DFT results

According to SevenNet-0 (machine-learned potential), trigonal ordered Cs₀.₅Rb₁.₅KAs (space group P3m1, no. 156) (uniaxial strain ∥ [0001]: +2%, transverse dimensions constant) has an energy relative to the unstrained cell of 0.776 meV/atom and a uniaxial stress, positive in tension of 0.269 GPa. According to rVV10, HfS3 (space group P21/m) (+1.5% uniaxial strain along [010]) has an energy relative to the unstrained cell of 2.017 meV/atom and a uniaxial stress, positive in tension of 2.033 GPa.